Computed values

rev-vdW-DF2 with HSE06 band edges run on wurtzite ZnO, Si in an interstitial position (Si_i), with the pure elements as reservoirs (remark: a lower state may be missing; an unsure finite-size correction; not checked against measurements) finished: E_form (EF at midgap) = -1.29 eV, q minimizing the formation energy E_f(q) at EF = Eg/2 above the VBM = 4 e